Simulation summary

MACE-MPA-0 (machine-learned potential) run on Mg4GaPb (Fd-3m) finished: v_t (polycrystal) = 2.118 km/s, Debye temperature (elastic) = 240.6 K
DFT-r2SCAN run on Ba2SnTe3 (C2/c), at p = 1.5 GPa finished: m_h* (harmonic average over directions) = 0.991 m₀
N12 run on TiNi2Pt (P4/mmm), +3% (001) biaxial strain finished: cell volume per atom = 12.9 Å3/atom
WC run on FePd2Cu (I4/mmm), AFM ↑↓↑↓ finished: magnetic moment = 0.00 μB per atom
PBEsol+DMFT run on Ba2Cu2MnO2Se2 (I4/mmm) finished: largest long-lived d-shell local moment in the paramagnetic state = 4.658 μB, maximum short-time (τ = 0) d-shell moment = 4.692 μB
MS-B86bl run on Cd2GeSiN4 (I-42m), +3% biaxial (001) strain at constant perpendicular cell length (remark: doubtful: the gap is so narrow that the bands may be inverted) finished: electron effective mass = 0.10 m₀
r2SCAN+rVV10 run on Ta6SiC2 (P-6) finished: calculated energy gap = 0.00 eV
HSE12 run on CaAgPb2 (P4/nmm) finished: lowest zone-centre optic mode frequency (negative when imaginary) = 13.37 cm-1
r2SCAN+rVV10 run on Cu3Ni2AgIn2 (R3m) finished: DOS near E_F (about ±0.2 eV) = 0.416 states/eV per atom
DFT-r2SCAN run on MgZn5S6 (C222), under uniaxial strain of -2% in the [001] direction finished: electron effective mass = 0.21 m₀
r2SCAN+rVV10 run on MoPt2Se6 (C2/m) finished: crystal density = 7.793 g/cc, mean nearest-neighbour distance = 2.521 Å, a = 11.91 Å, lattice parameter b = 3.625 Å, c-axis lattice parameter = 10.42 Å, β angle of the conventional unit cell = 114.6 °
MS1 run on RaSrSTe (R3m) finished: m_h* (harmonic average over directions) = 0.554 m₀